Computed values

HSE06 gives orthorhombic Ga6Ir2CeLa in Amm2, orthorhombic (remark: doubtful: it includes the strain energy of another functional's geometry) an alloy formation enthalpy from the I4mm parent compounds LaIrGa3 and CeIrGa3 of 5.521 meV per atom.